DFT results

Compound	Space group	Case	Method	Remark	Total spin moment ms of the cell [μB]	max. atomic spin moment ms [μB]
hexagonal Gd2O3	P-3m1	Na substituting for Gd, 25% Na	LDA	-	19	6.825
Ga₆P₅Sb	P3m1	neutral Sb vacancy, simulation box of 48 atoms	LDA	doubtful	1	0.203
ordered Cd₀.₅Zn₀.₅S	Cm	neutral Cd vacancy (site 2 of 2), simulation box of 32 atoms	HSE06	doubtful	0.499	0.290
rhombohedral lanthanum aluminate	R3̄c	vanadium substitutional on La, sublattice concentration 1/8	TM	-	2	1.798
Li₅AlS₄	P2₁/m	Ge substitutional on Al, sublattice concentration 1/4	r2SCAN+D3(BJ)-ATM	-	1	0.201
CsSrN₉	C2/c	C substitutional on N (site 2 of 5), sublattice concentration 1/36	r2SCAN+D4	-	1	0.291
PbBrI	R3̄m	neutral native Br interstitial, simulation box of 24 atoms	v2-sregTM	-	0.986	0.205
GaAl₅P₄As₂	P3m1	neutral Ga-on-P antisite (site 1 of 4), simulation box of 36 atoms	r²SCAN	doubtful: the moment doesn't fit the electron count, so bands are partly filled on this k-mesh	1.75	0.301